## underdense amorphous InGaZnO₄ of density 4.75 g/cm³, O atom (neighbours Ga at 1.83 Å (which has 3 O), In at 2.12 Å (5 O), In at 2.14 Å (6 O); 2.92 Å from the defect) at an O vacancy holding one H (charge 0; as H on metal; the missing O was bonded to 2 Ga and 1 Zn; nearest metals Zn at 1.7 Å, Ga at 1.7 Å, Ga at 2.7 Å, Ga at 3.6 Å and In at 3.8 Å)
HSE06 on r²SCAN geometries results
remark: a learned potential made the glass; it may ionize in a larger cell; this form is never the stable one in HSE06
net s spin on the atom (in its PAW sphere): 0.008 electrons
net p spin on the atom (in its PAW sphere): 0.037 electrons